Sc2AlGaO6 (R3)
functional: PBE
ΔH_mix relative to Al3GaO6 (R3) and Sc3GaO6 (R3): 19.61 meV/atom